DFT results

According to BLYP, Ba2CoWO6 (barium cobalt tungsten oxide) (Fm-3m, No. 225) has a formation energy from the elements of -2.42 eV/atom.